crystal & case & method & remark & Zn 2p3/2 BE (vs. E$_{vac}$ of the adsorbate-free surface, one-point calibration to experiment) [eV] \\
\hline
InGaZnO$_{4}$ (amorphous, bare surface) & surface Zn atom (bonded to 3 O, and to C of the adsorbate; 1.0 Å below the adsorbate-free surface's top heavy atom) beside intact adsorbed AlEt3, at a coverage of 0.86/nm² & r2SCAN ΔSCF on r2SCAN+rVV10 geometries & its lab check passed, but had no case like this; one small patch, and a learned potential made the glass; its calibration, in a metal, may not carry over; at best metastable, as a reacted form is lower & 1027.82 \\